DFT results

clean wurtzite ZnO(10-10), surface Zn atom (bonded to 3 O, and to O of the adsorbate; level with the adsorbate-free surface's top heavy atom) beside the adsorbed product of the step MeOH → OMe* + H* (MeOH dissociates at a bond to H), adsorption density 0.75 nm⁻²; r2SCAN ΔSCF on r2SCAN+rVV10 geometries (remark: the product may have lower forms); Zn 2p3/2 binding energy shift relative to the substrate peak: 0.60 eV; Zn 2p3/2 XPS shift due to initial-state effects, measured from the substrate's own peak: 0.41 eV; Zn 2p3/2 core-level shift from the substrate line (final-state part only): 0.19 eV
CH3CHI on Ir(111) in the presence of preadsorbed acac (3.1 ligands/nm²), 1.61 nm² cell, acac: acetylacetonate; r2SCAN+rVV10//rev-vdW-DF2 (remark: the same calculation in rev-vdW-DF2 missed its lab check on clean surfaces; the layer rearranges into a higher form than its reference, and a lower one may exist; the layer has a lower arrangement that the search missed; the search may have missed a lower arrangement of the layer); formation energy taking CH4(g), HI(g) and H2(g) as reference states: 1.83 eV
zircon (ZrSiO4), (N(O) + N(O)) complex, charge +1, spin 1/2, about C1 symmetry, nucleus: Zr with 7 O at 2.10 to 2.29 Å and 1 N at 2.43 Å, 3.3 Å from the atom with the most spin; DD-PBE0 on HSE06 geometries (remark: a lower, rearranged state exists; the isotropic part lacks core polarization); ⁹¹Zr dipolar hyperfine term T (A∥ = a_iso + 2T): -5.61 MHz
substrate-free HfO2 film with a thickness of 6 cation layers, cut parallel to the (010) plane of the polar Pca21 crystal, polar along c, 2×1 lateral cell, bare faces, 2 La for Hf with 1 O vacancy per 53 Å², dopants in the innermost layers; r2SCAN+rVV10 (remark: not checked against measurements; includes the doped film's leaving its phase); site-averaged lanthanum effective coordination number: 7.6; average La–ligand distance in the first coordination shell: 2.500 Å; average net Bader charge per La atom: 2.17 e; d_min(La–La): 3.97 Å; separation of the closest La–V_O pair: 1.97 Å; mean change in the vectors of bonds distant from the dopant sites: 0.39 Å
anatase TiO2 with 1 La for Ti and 1 V for Ti in 16 formula units, lowest arrangement found, stress-free, space group P1; DD-PBE0 on r2SCAN+rVV10 geometries (remark: not checked against measurements); calculated VBM–CBM gap: 3.35 eV
initially bare diamond(100), with symmetric dimers (2×1), after adsorbing 7.9 HCl per nm², removal of one surface atom as CCl4(g), 1.01 nm² cell; HSE06//r2SCAN+rVV10 (remark: not checked against measurements; an upper bound; r2SCAN+rVV10's magnetism here may be an artefact); removal energy of the most easily removed site found, with surface species providing any ligands: 9.02 eV
(101) face of alpha-cristobalite SiO2 carrying 4.9 hydroxyls per square nanometre as single silanols, C atom (in a molecule with no bond to the surface; bonded to O and Ru; one of 2 alike) of intact adsorbed RuCpEt(CO)2, adsorption density 0.61 nm⁻²; r2SCAN on r2SCAN+rVV10 geometries; Bader charge on C in the ground state: 0.96 e; Q_Bader of C (final state, incl. core-hole charge): 0.36 e; change in adsorbate Bader electron population from the ground state to the core-hole state (overestimates electron transfer): 0.06; max–min spread in initial-state C 1s chemical shifts among like atoms: 0.14 eV
β-Si3N4(0001) with F and NH coverages of 6.0 and 6.0 nm⁻², respectively, etch step (*N)2SiF2 + Cl(g) → (*N)SiClF2 + *N• (Cl• breaking the Si-N back bond, from the Si side; once the site has reacted with 1 HF; the site also has a dative bond to *NH2), 1.50 nm² surface cell; r2SCAN+rVV10 (remark: not checked against measurements; the gas has taken charge in one state, which semilocal DFT tends to put too low; without the halogen atom's spin-orbit coupling); E_ads of the reactant prior to reaction (more negative = stronger binding): -0.52 eV
one H sitting in an O vacancy of amorphous Sn-Zn oxide having Sn:Zn = 1:2, avg. over sites; HSE06 + transition-state theory with r2SCAN prefactors (remark: a learned potential made the glass; not checked against measurements); order of magnitude (log10) of the per-second rate of the lowest-barrier hop from H on metal to hydroxyl at 100 °C, charge +1: 0.9; order of magnitude (log10) of the per-second rate of the lowest-barrier hop from H on metal to hydroxyl at 250 °C, charge +1: 4.4; order of magnitude (log10) of the per-second rate of the lowest-barrier hop from H on metal to hydroxyl at 400 °C, charge +1: 6.4
scandium trialuminide in Pm-3m, no. 221, L12 structure, hydrostatic tension of 2 GPa held constant, (111)[11-2] shear, other stresses relaxed, stress and strain zeroed at the hydrostatic state; r2SCAN (remark: not checked against measurements); theoretical shear strength at the first true-stress peak: 6.76 GPa; γ_eng at τ_peak: 21 %
cadmium telluride in F-43m, no. 216, sheared along [-1-12] on (111), cell otherwise free to relax; PBEsol (remark: not checked against measurements; in r2SCAN an instability sets in before the peak); γ_eng at τ_peak: 38.5 %
wurtzite GaN in P63mc, P on N's site next to interstitial Ga, in its lowest form at each charge; DD-r2SCAN (remark: not checked against measurements); defect relaxation volume in charge state +1 at E_F = E_VBM: 32.2 Å^3; trace of the relaxation volume tensor for q = +1, E_F at the CBM: 38.2 Å^3; change in formation energy per unit tensile biaxial strain in the (001) plane for charge state +1 with the Fermi level at the valence band maximum: -424 meV/%; dE_f/dε for uniaxial stress ∥ [100] (ε > 0 in tension, q = +1, E_F = E_VBM, min. over orientations): -202 meV/%; strain coefficient of the formation energy (tension positive) for uniaxial loading along [100] with free lateral relaxation, most positive over orientations, charge +1, Fermi level at E_V: -83 meV/%
NiSi in Pnma, As-N pair (As on Si's site and N off-centre on a vacant Ni site), MnP type structure, 96-site supercell, 2.82 Å apart, on lattice sites 2.36 Å apart, sharing no host neighbours, N beside 3 Si and 1 Ni; PBEsol on rescaled r2SCAN geometries (remark: not checked against measurements; may include binding to the vacancy beside N; the interaction reaches far, so further shells and periodic images may matter); E_bind (> 0 attractive, < 0 repulsive): 0.178 eV
inward diffusion of P at the Co/Si-terminated CoSi2(110) surface, 1.2 P atoms/nm², from its most stable site on the surface to that up to 2.15 Å deep; r2SCAN+rVV10 on rescaled rev-vdW-DF2 geometries (remark: not checked against measurements; the saddle leads to a state with a displaced host atom); overall energy barrier without zero-point correction: 3.90 eV
gas-phase ligand exchange Cu(dmap)2 + SiH2Cl2 → CuH(dmap) + SiHCl2OCH(CH2N(CH3)2)(CH3), dmap: 1-dimethylamino-2-propoxide; r2SCAN-D4//ωB97X-D3(BJ) (remark: not checked against measurements); enthalpy of TS 1 of 2 at 298 K relative to the separated reactants, doublet surface: -34.3 kJ/mol
ZnTe in F-43m, interstitial H next to interstitial H, charge 0, nearly D2d symmetry, local vibrational mode: the 3rd highest of 4, mainly a rattling of the whole H2 molecule; r2SCAN; kinetic energy distribution (KED) fraction for one of the two H atoms in the defect: 0.50; modal KE fraction on the other defect H: 0.49; angle of the mode eigenvector to a ⟨100⟩ axis at one of the defect's two hydrogen atoms: 5 deg
Mo(C6H6)2 on Si-terminated tetragonal MoSi2(112) with 6.1 preadsorbed Cl atoms per nm², surface cell area 1.65 nm²; r2SCAN+rVV10//rev-vdW-DF2 (remark: the same calculation in rev-vdW-DF2 missed its lab check on clean surfaces; the surface itself rearranges; includes a transfer of charge that depends on the cell, and is probably overstated; the search may have missed a lower arrangement of the layer; may include a further rebuilding of the surface); chemisorption or physisorption energy (negative if bound): -1.56 eV; change in adsorbate binding energy from the clean surface (positive = weakened, negative = strengthened): -0.44 eV
O interstitial in amorphous In2O3, at the position where it settles into a peroxide moiety at charge 0, one O threefold coordinated by In at 2.17, 2.46 and 2.46 Å, the other twofold at 2.12 and 2.22 Å; DD-PBE0 (remark: a learned potential made the glass; not checked against measurements, and a related check on crystals missed; a single hole may be bound too weakly; one site in one model; may include the glass's own relaxation; includes a lasting rearrangement of the glass); E_CBM - E(0/−): 0.72 eV; E(0/−) - E_VBM: 1.94 eV
BN in F-43m, C on B's site next to interstitial H, charge -2, atom: N with 1 C at 1.47 Å and 3 B at 1.51 to 1.62 Å, 1.5 Å from the defect; HSE06 ΔSCF on r2SCAN geometries (remark: such values missed their lab check); N 1s binding energy shift with respect to the pristine bulk: -0.69 eV
rutile germania, (As(Ge) + V(Ge)) complex, charge -2, spin 1/2, about C1 symmetry, nucleus: O with 2 Ge at 1.77 Å, 2.79 Å from the atom with the most spin; DD-PBE0 on HSE06 geometries (remark: the sign means little, as η is near 1); C_Q(¹⁷O): -6.97 MHz
Zn,O-codoped wurtzite AlN with 4.17% of the cation sites occupied by Zn and 4.17% of the anion sites by O, zero external stress, single Al46Zn2N46O2 SQS cell, lowest-lying free (unconstrained) switching path found, 48-f.u. cell; r2SCAN (remark: not checked against measurements); energy barrier to polarisation reversal, ΔE_b: 86.5 meV per formula unit
H/Si(111), reaction SnH4(g) + H* → SnH3* + H2(g) (exchange with a surface group; the molecule's Sn atom gives one of its own H atoms to the leaving group, and takes the surface's) at a surface Si atom, 1.15 nm² supercell; rev-vdW-DF2//r2SCAN+rVV10 (remark: not checked against measurements); forward barrier from the adsorbed state: 1.84 eV; ΔE‡ relative to separated reactants: 1.67 eV; reverse energy barrier from the product state before desorption: 2.22 eV; maximum rise in energy from any state to a later one on the full reaction and desorption profile: 1.84 eV
IGZO in P2/m, no. 10, (Sn(Ga) + W(In)) complex, cation-ordered structure, In site coordinated by 6 O, average distance 2.19 Å, total magnetic moment 1 μB for q = +3 and 2 μB for q = +2; HISS (remark: the same atoms are lower as another defect; the pair isn't bound at some charges; from an extrapolated curve; such barriers missed their lab check, and real ones can be far lower); height of the crossing point above the initial-state minimum in the configuration coordinate diagram, electron capture at q = +3: 0.01 eV; classical barrier to hole trapping by the defect in charge state +2, from configuration-coordinate curves: 0.85 eV
aluminum nitride, (C(N) + Ga(Al)) complex, charge +1, spin 1, about C1 symmetry, nucleus: C with 3 Al at 1.98 to 2.15 Å and 1 Ga at 2.00 Å, part of the defect and with the most spin; HSE06; smallest-magnitude principal value of the ¹³C hyperfine tensor: -38.4 MHz; intermediate-magnitude principal value of the ¹³C hyperfine tensor: 47.3 MHz; A(¹³C) principal value (largest in magnitude): 49.3 MHz; core spin-polarisation contribution to the ¹³C Fermi contact term: -65.5 MHz
amorphous GaZnO_x (Ga/Zn = 1/1), O atom (bonded to 1 Ga and 3 Zn; 2.75 Å from the defect) at an O vacancy with one H 2.2 Å away (charge -1; as H on metal; the missing O was bonded to 1 Ga and 3 Zn; the metals nearest to the vacant site are Ga at 1.5 Å, Zn at 1.7 Å, Zn at 1.8 Å, Zn at 2.0 Å and Ga at 3.3 Å); LAK on r2SCAN geometries (remark: such values missed their lab check; a learned potential made the glass; metals trap two of the electrons); NQCC C_Q for ¹⁷O: 2.07 MHz
freestanding 2H-phase MoS2 monolayer with one Mo atom replaced by W under 4% in-plane biaxial tension; HSE06; stable charge state at midgap Fermi level: 0.00 e; only stable charge state: 0.00 e
aqueous cleavage of the Si-Sb bond of SiF3-SbH2 (a cluster model of antimony-doped silicon) by water, +3 explicit H2O, pure H2O, associative; ωB97M-V/SMD//B3LYP-D4 (remark: this method missed its lab check); Gibbs free energy of association of the separated reactants into the reactant complex at 25 °C: 26.9 kJ/mol; G_rel of the Si–O bond-forming, H-transfer transition state TS1 (25 °C, zero at separated reactants): 57.6 kJ/mol; Gibbs free energy of the first intermediate (adduct) relative to the separated reactants at 25 °C: 17.3 kJ/mol; ΔG of TS2 vs. separated reactants (Si–Sb cleavage, 25 °C): 55.0 kJ/mol; Gibbs free energy change at 25 °C from the separated reactants to the second intermediate, with the bond broken and a new group bonded to the central atom: 46.0 kJ/mol; ΔG(TS3, 3 H transfers) vs. separated reactants at 25 °C: 52.1 kJ/mol
one adsorbed titanium atom at a step with a triangular microfacet (B type) on the (111) surface of aluminum; r2SCAN+rVV10 (remark: the adatom is metastable, as it's lower once it enters or rearranges the surface; functionals disagree on its spin); shortest distance to an Al atom at the bottom of the step: 2.61 Å; Hirshfeld spin moment, absolute value, at the step's foot: 1.34 μB
rock salt-type GaN:Li,Nb (16.7% Li, 16.7% Nb, relative to all cations), fully relaxed, single Ga32Li8Nb8N48 SQS; r2SCAN (remark: the same calculation in r2SCAN+rVV10 missed its lab check); energy relative to the wurtzite phase: 337.3 meV per formula unit
polar Pca2_1 Hf0.5Zr0.5O2(111) slab between the (0001) faces of two ruthenium electrodes shorted together, 6 cation planes thick, ordered alloy, hcp Ru strained to fit the film, single domain, polarization counted from cubic fluorite, with Ga in place of all the outermost cations and 1/2 O removed for each outermost cation at its top interface, polarized toward the top interface; RPBE on r2SCAN+rVV10 geometries (remark: not checked against measurements; an interface reacted); top-interface n-type SBH change from its stoichiometric value: 0.65 eV
freestanding Hf0.5Zr0.5O2 membrane with (001) faces and 4 cation layers, derived from the tetragonal P42/nmc polymorph, hkl for a 3.6 × 3.6 × 5.2 Å cell, Hf/Zr planes alternating, 2 × (O → 2 F) per face per 26 Å²; r2SCAN+rVV10 (remark: not checked against measurements; the film left that phase as it relaxed, and what it became depends on the search); deviation of the cation interplanar spacing d_1,2 from its bulk value (planes indexed from the surface, averaged over the two film surfaces): 4.9 %; deviation of the cation interplanar spacing d_2,3 from its bulk value (planes indexed from the surface, averaged over the two film surfaces): -6.8 %
tungsten in Im-3m, no. 229, Si impurity on the (110) surface, (5 4 -1) vicinal slab, no reconstruction, steps ∥ [1-11], terraces 11.6 Å across, 1 step-bound Si adatom/8.2 Å of step; PBEsol (remark: converged only to about 0.04 eV); change in work function (Φ − Φ_clean): 0.09 eV